Simulation summary

Calculations on an ordered monolayer of the carboxylic acid C19H38O2 (R-COOH → RCOO* + H*, R = octadecyl, H* on a surface anion) on bare (101) surface of anatase TiO2 (5.17 molecules per nm², 2 per cell) with optB88-vdW on rev-vdW-DF2 geometries (remark: not checked against measurements) yield a reaction energy per molecule (from the uncoated surface and the gas, negative if favourable) of -3.40 eV.